Calculated properties

- Fe4YAs2 [P42/mnm], P_As, 1 out of 8: PET-OMat-S (machine-learned potential) energy of substitution -0.87 eV
- Al2In [P-3m1], Cd_Al, 1 out of 18: DFT (PBEsol) energy of substitution 0.03 eV
- W10GeSi5 [C2], Al_Si (next to 2 Ge and 8 W), 1 out of 10: PET-OMAD-S (machine-learned potential) energy of substitution 0.47 eV
- InGa5PAs5 [P2], Te substituting for As (site 3 of 3), 1 in 10: MACE-MPA-0+D3(BJ) (machine-learned potential) energy of substitution 0.15 eV
- Y2H2ClI3 [P3m1], Br_Cl, 1 out of 4: rVV10 energy of substitution 0.37 eV
- Ti4N2PSb [P-6m2], C_P, 1 out of 4: DFT (PBEsol) energy of substitution 2.45 eV
- Al8Fe4Hf [I4/mmm], Zn_Al (12-fold site), 1 out of 32: DFT (PBEsol) energy of substitution 0.58 eV
- Li3Na5 [Im-3m], Bi_Na (next to 8 Na), 1 out of 20: SevenNet-0 (machine-learned potential) energy of substitution -1.49 eV
- Pt5Se8Te2 [P-1], S_Se (site 1 of 4), 1 out of 16: BEEF-vdW energy of substitution 0.01 eV
- Ni4MnSc [F-43m], Cu_Ni, 1 out of 16: vdW-DF2 (remark: doubtful: it includes the strain energy of another functional's geometry) energy of substitution 0.33 eV
- AlPt5Si [P4/mmm], Zn_Al, 1 out of 4: DFT (r2SCAN) (remark: doubtful) energy of substitution 1.59 eV
- Zn2Ag2Ca3P4 [P-3m1], Y_Ca (next to 3 Ag, 6 P and 3 Zn), 1 out of 9: DFT (r2SCAN) energy of substitution 0.21 eV